PdGaAl (I4mm) / DFT-HSE06 / calculated E_gap: 0.00 eV
Ba2CN2I2(010) slab (C2/m), t_film = 11.9 Å / DFT-r2SCAN (remark: doubtful: the cells may differ in a second way, such as a distortion that only some of them made, so their differences needn't come from the stated change) / specific surface energy: 0.28 J/m²
InAl2As3 (Pmn21) / DFT-r2SCAN / calculated lowest direct band-gap energy E_dir: 1.382 eV
Ta2WSe2Te4 (P3m1), neutral Ta antisite on the Te site (TaTe) (site 3 of 4), 36 atoms/cell / rVV10 (remark: doubtful: the cells may differ in a second way, such as a distortion that only some of them made, so their differences needn't come from the stated change) / D(E) averaged from about 0.4 eV below to about 0.4 eV above EF: 0.505 states/eV per atom
BiGaO3(010) slab (Pmc21), t_film = 5.9 Å / r2SCAN+rVV10 / specific surface energy: 1.30 J/m²
Y4IrAg3(110) slab (P4/mmm), t_film = 7.4 Å / DFT-HSE06 / calculated E_gap: 0.00 eV
Hf2Ta2SSe7 (P3m1) / DFT (LDA) / D(E) averaged from about 0.4 eV below to about 0.4 eV above EF: 0.379 states/eV per atom
MgNi5(100) slab (Cmmm), t_film = 10.7 Å / PET-OMat-S (machine-learned potential) / specific surface energy: 1.98 J/m²